## gaseous Zn(NH2)2, name: diamidozinc
binary-encounter-Bethe (BEB) theory on Hartree-Fock orbitals with an ωB97M-V threshold results
remark: not checked against measurements
total electron-impact ionization cross section at 70 eV: 7.95 Å²
total electron-impact ionization cross section at 100 eV: 7.97 Å²
total electron-impact ionization cross section at 200 eV: 6.78 Å²
total electron-impact ionization cross section at 500 eV: 4.34 Å²
total electron-impact ionization cross section at 1000 eV: 2.77 Å²

## monoclinic HfO2 (P21/c), La on Hf's site next to interstitial H, net spin 2 μB at charge +2 and 1 μB at charge +1
DD-r2SCAN results
remark: the same atoms are lower as another defect; the host itself traps this carrier about as well
transition level above valence band (+2/+1): 0.76 eV
transition level below conduction band (+2/+1): 5.82 eV

## ZnO bulk (P63mc), etch reaction ZnO(s) + 2 HCl(g) + PEt3(g) → ZnCl2(PEt3)(g) + H2O(g)
ωB97M-V//r2SCAN+rVV10 results
remark: only r2SCAN+rVV10 has a lab check's verdict
overall reaction energy per atom removed: -1.13 eV

## gas-phase reaction SiH3I → SiHI + H2
PBE0-D3(BJ) results
remark: not checked against measurements
reaction enthalpy at 298 K: 196.1 kJ/mol
reaction entropy at 298 K and 1 bar: 130 J/(mol K)

## gaseous HfCp2Me2⁻, doublet, anion of: bis(cyclopentadienyl)dimethylhafnium
ωB97X-D3(BJ) results
remark: more diffuse functions might bind the anion more; the ion is at best metastable
zero-point energy: 6.432 eV

## antipolar Pbca-HfO2 with 25% of the host cations replaced by germanium, σ = 0, single SQS configuration, Hf24Ge8O64
LDA results
remark: not checked against measurements
shortest edge of the pseudocubic cell: 4.947 Å
middle edge of the pseudocubic cell: 4.986 Å
longest edge of the pseudocubic cell: 5.062 Å

## Mo native oxide, modeled as a-MoO3 with 4.1 OH/nm², reaction O-H* + Ru(chd)(CO)3 → O-Ru(CO)3(chd·H)* (Ru(chd)(CO)3 = tricarbonyl(1,3-cyclohexadiene)ruthenium), at a gas pressure of 10 Pa, in a 1.46 nm² simulation cell
transition-state theory on HSE06-D3(BJ)//r2SCAN+rVV10 results
remark: r2SCAN+rVV10 missed its lab check on sticking probabilities; one patch of a glass that a learned potential made; with estimated vibrations
log10 of the reverse rate constant in s⁻¹ (250 °C): 3.6

## the gas-phase reaction FeCp2 + NH3 → FeCp(NH2) + CpH
transition-state theory on CCSD(T)//PBE0-D3(BJ) results
remark: not checked against measurements; a large T1 diagnostic; the products need a change of spin; the barrier from the reactants' complex may be much higher
log10 of the rate per molecule in s⁻¹ under 100 Pa of the co-reactant (200 °C): -26.8
log10 of the rate per molecule in s⁻¹ under 100 Pa of the co-reactant (300 °C): -21.4
log10 of the rate per molecule in s⁻¹ under 100 Pa of the co-reactant (400 °C): -17.6